formula	space group	functional	result
Pd3PtSi4	Pm	r²SCAN	average Bader volume of Pd 16.7 Å^3; average Bader volume of Pt 20.0 Å^3; average Bader volume of Si 12.1 Å^3
orthorhombic Li4Ba2SrP4	Immm	r²SCAN	average Bader volume of Li 3.9 Å^3; average Bader volume of Ba 26.1 Å^3; average Bader volume of Sr 20.1 Å^3; average Bader volume of P 37.3 Å^3
orthorhombic La3MgO	Cmmm	r2SCAN+rVV10	average Bader volume of La 30.2 Å^3; average Bader volume of Mg 31.6 Å^3; average Bader volume of O 12.5 Å^3
Sc2Ge	Pnma	r²SCAN	average Bader volume of Sc 14.2 Å^3; average Bader volume of Ge 32.1 Å^3
cubic BaSrHfZrO6	F-43m	r²SCAN	average Bader volume of Ba 22.1 Å^3; average Bader volume of Sr 17.7 Å^3; average Bader volume of Hf 9.7 Å^3; average Bader volume of Zr 9.7 Å^3; average Bader volume of O 14.2 Å^3
tetragonal CaLaAg4Si4	P4/mmm	r²SCAN	average Bader volume of Ca 13.9 Å^3; average Bader volume of La 21.8 Å^3; average Bader volume of Ag 19.9 Å^3; average Bader volume of Si 19.6 Å^3
hexagonal Sr6PdSb2	P-62m	r2SCAN+rVV10	average Bader volume of Sr 24.2 Å^3; average Bader volume of Pd 59.4 Å^3; average Bader volume of Sb 57.5 Å^3
In3Ga8Sn3	Immm	r²SCAN	average Bader volume of In 25.2 Å^3; average Bader volume of Ga 19.9 Å^3; average Bader volume of Sn 26.7 Å^3
orthorhombic K2ZnO2	Ibam	r²SCAN	average Bader volume of K 19.1 Å^3; average Bader volume of Zn 10.5 Å^3; average Bader volume of O 17.4 Å^3
Y4(Te4O10)(SO4)4	P-1	r²SCAN	average Bader volume of Y 12.6 Å^3; average Bader volume of Te 20.0 Å^3; average Bader volume of S 3.4 Å^3; average Bader volume of O 16.5 Å^3
trigonal BaNbVO6	P3	r²SCAN	average Bader volume of Ba 25.3 Å^3; average Bader volume of Nb 9.4 Å^3; average Bader volume of V 6.4 Å^3; average Bader volume of O 15.4 Å^3
cubic ScNiPtSn	F-43m	r²SCAN	average Bader volume of Sc 10.1 Å^3; average Bader volume of Ni 14.9 Å^3; average Bader volume of Pt 22.8 Å^3; average Bader volume of Sn 18.1 Å^3